Computed values

Within r2SCAN+rVV10, Be2MgTe3 (space group Cc, monoclinic) is found to have a K_0 of 52 GPa.
Ni3CaBaGe2 (space group Pmma, orthorhombic) was studied in r2SCAN meta-GGA, where its K_0 equals 64 GPa.